* cyclo[CH(O)CHCH2CH2CHCH](ads) + O(ads) → cyclo[CH(O)CHCHCH2CHCH](ads) + OH(ads) on Ir(100): optB88-vdW//rev-vdW-DF2 (remark: the same calculation in rev-vdW-DF2 missed its lab check) transition-state energy relative to the separately adsorbed reactants 1.18 eV